Calculated properties

Task: estimate the LDA result for the L10 NiFe(110) surface (No. 123) (slab thickness = 3.5 Å).
Answer: DOS near E$_F$ (about ±0.2 eV) 1.042 states/eV per atom, spin polarization near the Fermi level -59.09 % and highest spin moment of any atom 2.756 μB

Q: What does PBEsol give for the HfZrC$_2$(11$\bar{2}$0) surface (No. 166) (slab thickness = 4.9 Å)?
A: The DOS near E$_F$ (about ±0.2 eV) is 0.485 states/eV per atom.

Task: estimate the PBE result for the WIrO$_4$(100) surface (No. 65) (slab thickness = 9.9 Å).
Answer: DOS near E$_F$ (about ±0.2 eV) 0.622 states/eV per atom

Task: estimate the PBEsol result for WRuO$_4$ (No. 65).
Answer: DOS near E$_F$ (about ±0.2 eV) 0.451 states/eV per atom, G$_{VRH}$ 116.8 GPa and Young's modulus E in the Hill approximation 307.8 GPa

Task: estimate the PBE result for the ZrCoH$_3$(100) surface (No. 63) (slab thickness = 5.3 Å).
Answer: DOS near E$_F$ (about ±0.2 eV) 0.430 states/eV per atom, spin polarization near the Fermi level 12.11 % and highest spin moment of any atom 0.996 μB

Q: What does PBEsol give for the CoNiGeSi(010) surface (No. 26) (slab thickness = 5.8 Å)?
A: The DOS near E$_F$ (about ±0.2 eV) is 0.501 states/eV per atom.

Q: What does PBEsol give for the ThRu$_2$B$_2$(001) surface (No. 70) (slab thickness = 10.0 Å)?
A: The DOS near E$_F$ (about ±0.2 eV) is 0.391 states/eV per atom.

Q: What does PBE give for the L21 VMn$_2$Si(110) surface (slab thickness = 4.0 Å) (remark: doubtful)?
A: The DOS near E$_F$ (about ±0.2 eV) is 0.735 states/eV per atom, the spin polarization near the Fermi level is -39.19 % and the highest spin moment of any atom is 2.138 μB.

Task: estimate the PBEsol result for the CGeSi$_4$(010) surface (No. 44) (slab thickness = 5.4 Å).
Answer: DOS near E$_F$ (about ±0.2 eV) 0.442 states/eV per atom

Q: What does vdW-DF-cx give for the Ga$_2$AsBi(11$\bar{2}$0) surface (No. 160) (slab thickness = 6.4 Å)?
A: The DOS near E$_F$ (about ±0.2 eV) is 0.107 states/eV per atom.

Task: estimate the PBEsol result for the RhCuAl$_4$(100) surface (No. 97) (slab thickness = 12.0 Å).
Answer: DOS near E$_F$ (about ±0.2 eV) 0.451 states/eV per atom

Q: What does PBEsol give for the TiW$_3$(100) surface (No. 12) (slab thickness = 8.9 Å)?
A: The DOS near E$_F$ (about ±0.2 eV) is 0.965 states/eV per atom.

Task: estimate the PBE result for the Nb$_2$W$_2$Mo(100) surface (No. 12) (slab thickness = 6.6 Å).
Answer: DOS near E$_F$ (about ±0.2 eV) 1.258 states/eV per atom

Q: What does PBE+D3(BJ) give for Ga$_2$InAsSb$_2$ (No. 119)?
A: The DOS near E$_F$ (about ±0.2 eV) is 0.384 states/eV per atom.

Q: What does PBE give for the MgZr$_2$TiBi$_2$(100) surface (No. 71) (slab thickness = 8.3 Å)?
A: The DOS near E$_F$ (about ±0.2 eV) is 0.928 states/eV per atom.

Q: What does LDA (VWN) give for the fcc Pd(111) surface (slab thickness = 13.4 Å)?
A: The DOS near E$_F$ (about ±0.2 eV) is 2.228 states/eV per atom.

Q: What does PBEsol give for the (101) surface of FeGe2 (I4/mcm) (7.5 Å film) (remark: not the ground state)?
A: The DOS near E$_F$ (about ±0.2 eV) is 0.603 states/eV per atom, the spin polarization near the Fermi level is -36.38 % and the highest spin moment of any atom is 1.445 μB.

Q: What does PBEsol give for the Ti$_2$ZrCN$_2$(110) surface (No. 107) (slab thickness = 6.5 Å) (remark: doubtful)?
A: The DOS near E$_F$ (about ±0.2 eV) is 0.288 states/eV per atom.

Task: estimate the PBEsol result for the AuAg(11$\bar{2}$0) surface (No. 166) (slab thickness = 4.4 Å) (remark: doubtful).
Answer: DOS near E$_F$ (about ±0.2 eV) 0.300 states/eV per atom

Task: estimate the PBE result for the tetragonal WSi$_2$(110) surface (No. 139) (slab thickness = 13.7 Å).
Answer: DOS near E$_F$ (about ±0.2 eV) 0.461 states/eV per atom

Q: What does PBE+D3(BJ) give for the Mg$_3$Bi(111) surface (No. 221) (slab thickness = 13.2 Å) (remark: doubtful)?
A: The DOS near E$_F$ (about ±0.2 eV) is 0.324 states/eV per atom.

Task: estimate the PBEsol result for ZrTi$_2$N$_3$ (No. 71).
Answer: DOS near E$_F$ (about ±0.2 eV) 0.419 states/eV per atom

Task: estimate the r2SCAN result for the TiTa$_2$W$_3$(100) surface (No. 10) (slab thickness = 8.4 Å).
Answer: DOS near E$_F$ (about ±0.2 eV) 1.087 states/eV per atom

Q: What does PBEsol give for the MoNi(101) surface (No. 123) (slab thickness = 6.4 Å)?
A: The DOS near E$_F$ (about ±0.2 eV) is 1.046 states/eV per atom.

Q: What does PBE give for the bcc Fe(110) surface (No. 229) (slab thickness = 11.9 Å)?
A: The DOS near E$_F$ (about ±0.2 eV) is 1.051 states/eV per atom, the spin polarization near the Fermi level is 24.04 % and the highest spin moment of any atom is 2.499 μB.

Q: What does PBE give for the (10-10) surface of TaMoN2 (P-3m1) (5.0 Å film) (remark: doubtful)?
A: The DOS near E$_F$ (about ±0.2 eV) is 0.370 states/eV per atom.

Q: What does r2SCAN give for the Zr$_2$SiGe(010) surface (No. 11) (slab thickness = 5.8 Å)?
A: The DOS near E$_F$ (about ±0.2 eV) is 0.349 states/eV per atom.

Task: estimate the PBEsol result for the Ti$_2$GeSi$_3$(100) surface (No. 5) (slab thickness = 8.4 Å).
Answer: DOS near E$_F$ (about ±0.2 eV) 0.485 states/eV per atom

Task: estimate the r2SCAN result for the (11-20) surface of Ti4C3N (R-3m) (6.1 Å film).
Answer: DOS near E$_F$ (about ±0.2 eV) 0.452 states/eV per atom

Task: estimate the r2SCAN result for the W$_4$Mo$_3$(101) surface (No. 139) (slab thickness = 9.3 Å) (remark: doubtful).
Answer: DOS near E$_F$ (about ±0.2 eV) 0.733 states/eV per atom

Task: estimate the PBEsol result for the PtPdSi(100) surface (No. 119) (slab thickness = 6.0 Å).
Answer: DOS near E$_F$ (about ±0.2 eV) 0.210 states/eV per atom

Task: estimate the rSCAN result for Pt$_2$Si$_3$ (No. 194).
Answer: DOS near E$_F$ (about ±0.2 eV) 0.269 states/eV per atom